Simulation summary

[r2SCAN] an O vacancy with added 2 F near the interface of SiO2 on Si0.75Ge0.25(001) strained to Si, 5.6 Å into the amorphous SiO2 from interface 1 (remark: one site in one model; its depth differs with its charge; not checked against measurements): binding energy (positive if bound) relative to 2 separate atoms of interstitial F 5.3 Å into the amorphous SiO2 (Fermi level at the VBM of Si0.75Ge0.25) = 4.94 eV, binding energy (positive if bound) relative to 2 separate atoms of interstitial F 5.3 Å into the amorphous SiO2 (Fermi level at mid-gap of Si0.75Ge0.25) = 4.37 eV, binding energy (positive if bound) relative to 2 separate atoms of interstitial F 5.3 Å into the amorphous SiO2 (Fermi level at the CBM of Si0.75Ge0.25) = 3.80 eV